{"compound": "monoclinic Ta6Cu5Al5Si2", "space_group": "C2/m", "method": "DFT (PBE)", "density [g/cm³]": 10.20, "atomization energy per atom [eV atom⁻¹]": 5.50, "density of states at the Fermi level [per eV per atom]": 0.40}
{"compound": "trigonal WBS", "space_group": "P-3m1", "method": "r2SCAN+rVV10", "density [g/cm³]": 9.41, "atomization energy per atom [eV atom⁻¹]": 6.38, "density of states at the Fermi level [per eV per atom]": 0.202}
{"compound": "TlCu2VO4", "space_group": "P42/n", "method": "r2SCAN meta-GGA", "density [g/cm³]": 4.78, "energy relative to competing phases [meV per atom]": 95, "atomization energy per atom [eV atom⁻¹]": 4.65}
{"compound": "ReB2-type osmium diboride", "lab value": "OsB2 (orthorhombic, Pmmn): density 12.83 g/cm³ (theoretical density)", "method": "r2SCAN meta-GGA", "density [g/cm³]": 12.98, "energy relative to competing phases [meV per atom]": 13, "atomization energy per atom [eV atom⁻¹]": 7.05, "density of states at the Fermi level [per eV per atom]": 0.31}
{"compound": "tetragonal Ca3La2N3", "space_group": "I4/mmm", "method": "r2SCAN meta-GGA", "density [g/cm³]": 4.06, "energy relative to competing phases [meV per atom]": 33, "atomization energy per atom [eV atom⁻¹]": 4.62}
{"compound": "Re5Os2B4", "space_group": "R-3m", "method": "r2SCAN meta-GGA", "density [g/cm³]": 17.61, "atomization energy per atom [eV atom⁻¹]": 7.35, "density of states at the Fermi level [per eV per atom]": 0.413}
{"compound": "orthorhombic LuRh4Zn3", "space_group": "Cmmm", "method": "DFT (PBE)", "density [g/cm³]": 10.84, "energy relative to competing phases [meV per atom]": -7, "atomization energy per atom [eV atom⁻¹]": 4.33, "density of states at the Fermi level [per eV per atom]": 0.52}
{"compound": "tetragonal Cs2MgF4", "space_group": "I4/mmm", "method": "r2SCAN meta-GGA", "density [g/cm³]": 4.72, "energy relative to competing phases [meV per atom]": 3, "atomization energy per atom [eV atom⁻¹]": 4.28}
{"compound": "PaMn2P2", "space_group": "Pnma", "method": "r2SCAN meta-GGA", "density [g/cm³]": 8.06, "atomization energy per atom [eV atom⁻¹]": 4.74, "density of states at the Fermi level [per eV per atom]": 0.635}
{"compound": "Tl4HgSe3", "space_group": "Ibam", "method": "r2SCAN+rVV10", "density [g/cm³]": 9.12, "energy relative to competing phases [meV per atom]": 20, "atomization energy per atom [eV atom⁻¹]": 2.65}
{"compound": "tetragonal MgMn2Ga2Ge", "space_group": "P4/nmm", "method": "r2SCAN+rVV10", "density [g/cm³]": 5.84, "atomization energy per atom [eV atom⁻¹]": 3.36, "density of states at the Fermi level [per eV per atom]": 0.329}
{"compound": "cubic platinum monohydride (PtH)", "space_group": "F-43m", "method": "r2SCAN meta-GGA", "density [g/cm³]": 16.76, "energy relative to competing phases [meV per atom]": 133, "density of states at the Fermi level [per eV per atom]": 0.23}